First-principles data

formula & space group & theory & remark & mixing energy relative to Cs2InBiCl6 and Cs2InBiBr6 in the Fm-3m structure [meV per atom] \\
\hline
Cs2InBiBrCl5 & I4mm & DFT (PBE) & doubtful: the cell and its end members may not have kept one structure & -0.310 \\